With HSEsol, we obtain for tetragonal RhSn5U (space group P4/mmm, #123) a computed E_gap of 0.00 eV.
With HSEsol, we obtain for Si2GeO6 (space group C2) a computed E_gap of 6.62 eV.
With LC-ωPBE, we obtain for orthorhombic F3P (space group Ama2, #40) (+0.75% (100) biaxial strain) a computed E_gap of 13.14 eV.
With HSE06, we obtain for trigonal Cd6SSeTe4 (space group P-3m1, #164) a computed E_gap of 0.00 eV.
With revM11, we obtain for rhombohedral Bi2Se3 (space group R-3m, #166) (under uniaxial strain of +3% in the [1-100] direction) a computed E_gap of 5.20 eV. In the lab, unstrained Bi2Se3 (tetradymite, R-3m) shows a band gap of 0.27 eV (298 K).
Calculations on orthorhombic Al4PdPt5Sr2 (space group Cmmm, #65) with HSEsol yield a computed E_gap of 0.00 eV.
Calculations on rhombohedral CuFe2IO6 (space group R3, #146) with HISS (remark: not the ground state) yield a computed E_gap of 1.91 eV.
With GLLB-SC, we obtain for As2SO2 (space group C2) (+4.5% biaxial strain in the (001) plane, other dimensions held) a computed E_gap of 4.35 eV.
Calculations on SrCaMg4O6 (space group C2/m) (+1.5% biaxial strain in the (001) plane, other dimensions held) with DD-RSH-CAM yield a computed E_gap of 6.35 eV.
Calculations on triclinic AlGa3O14Sn4 (space group P1, #1) with HSE06 yield a computed E_gap of 3.35 eV.
Calculations on orthorhombic CGeSi2 (space group Cmm2, #35) (uniaxial strain ∥ [001]: +3%, transverse dimensions constant) with PBEsol yield a computed E_gap of 0.00 eV.
Calculations on trigonal Ga3InSe8Tl4 (space group P3m1, #156) (+1% (0001) biaxial strain, out-of-plane dimension fixed) with HSE06+D3(BJ) yield a computed E_gap of 0.37 eV.
With LDA, we obtain for calomel (ClHg) a computed E_gap of 2.57 eV. In the lab, ClHg (I4/mmm) shows a band gap of 3.5 eV.
Calculations on tetragonal CoCuRuTi3 (space group I4/mmm, #139) (-0.75% (001) biaxial strain) with r2SCAN yield a computed E_gap of 0.00 eV.
With HSE06, we obtain for orthorhombic HgSSe2Zn2 (space group Cmc21, #36) a computed E_gap of 1.66 eV.
Calculations on trigonal C6FeN6Pb2 (space group P-3, #147) with HSE06 yield a computed E_gap of 4.80 eV.
With HSE06, we obtain for hexagonal SZn (space group P63mc, #186) (under uniaxial strain of +2.4% in the [11-20] direction) a computed E_gap of 3.30 eV. In the lab, unstrained SZn (β, zincblende, F-43m) shows a band gap of 3.84 eV.
With vdW-DF2, we obtain for monoclinic FeMn3Pd4 (space group P2/m, #10) (+1% (001) biaxial strain, out-of-plane dimension fixed) a computed E_gap of 0.00 eV.
With PBEsol, we obtain for monoclinic N2Ra (space group C2/c, #15) (+1.5% (010) biaxial strain) a computed E_gap of 0.00 eV.
With HSE06, we obtain for Cs2LiBiCl6 (space group Fm-3m) (on the lattice of Cs2LiInCl6) a computed E_gap of 4.57 eV.
Calculations on tetragonal AgCuHgS4Si (space group I-4, #82) with WC yield a computed E_gap of 0.33 eV.
Calculations on Ba2CdSeO6 (space group Fm-3m) with sX-LDA yield a computed E_gap of 1.60 eV.
Calculations on orthorhombic C4Ge2SiSn (space group Aem2, #39) with HSE06 yield a computed E_gap of 2.13 eV.
Calculations on L21 CuNi2Sn with v2-sregTM yield a computed E_gap of 0.00 eV.